Simulation summary

optB88-vdW//rev-vdW-DF2 run on the reaction H2O* → OH* + H* on Ir(111) precovered with 1.9 (EtCp) per nm², 1.61 nm² cell (remark: not checked against measurements) finished: reaction energy E_rxn, non-interacting separate adsorbates = 0.28 eV
RPBE//rev-vdW-DF2 run on reaction Rh(MeCp)(chd)* → Rh(cyclo[CH2CHCHCHCHCH])(MeCp)* + H* on Rh(100), chd: 1,3-cyclohexadiene (remark: this method puts whole depositions too far uphill; an adsorbed state has a lower form, perhaps behind a barrier; a bond is so stretched that an adsorbate may be little more than its pieces) finished: reaction energy E_rxn, non-interacting separate adsorbates = -1.76 eV